When monoclinic CaY₃Au₄Li₄ (Cm) is calculated with PET-MAD-S 1.6 (machine-learned potential), the E_form is -0.55 eV atom⁻¹.
We ran DFT-r2SCAN on orthorhombic CaLaCu₄ (Imm2) and found that its E_form is -0.14 eV atom⁻¹.
We ran DFT-HSE06 on trigonal SnVAsO₆ (P312) (remark: not the ground state) and found that its E_form is -1.77 eV atom⁻¹.
We ran PET-OMat-S (machine-learned potential) on trigonal SrCaCu₂As₂ (P-3m1) and found that its E_form is -0.80 eV atom⁻¹.
We ran DFT-HSE06 on Ta2MnVPt4 (Cmmm) and found that its E_form is -0.74 eV atom⁻¹.
We ran DFT-PBEsol on orthorhombic Ca₂CdO₃ (Immm) and found that its E_form is -2.43 eV atom⁻¹.
When tetragonal MgCd₂Hg₂Te₅ (I-4m2) is calculated with DFT-PBEsol, the E_form is -0.37 eV atom⁻¹.
We ran SevenNet-0+D3(BJ) (machine-learned potential) on triclinic HfTi₃Se₈ (P1) (remark: doubtful: it relaxed to a cell whose proportions differ from the given one's by over 8%) and found that its E_form is -1.08 eV atom⁻¹.
When Ca2Pd2Cu (Immm) is calculated with optB88-vdW (remark: doubtful: it includes the strain energy of another functional's geometry), the E_form is -0.65 eV atom⁻¹.
We ran optPBE-vdW on tetragonal TiNiCu₂ (P4/nmm) and found that its E_form is -0.20 eV atom⁻¹.
We ran PET-MAD-S 1.6 (machine-learned potential) on Mg5PdIn (P4/mmm) and found that its E_form is -0.29 eV atom⁻¹.
When trigonal VMo₃Ga₂C₂ (P3m1) is calculated with r2SCAN+SOC, the E_form is -0.27 eV atom⁻¹.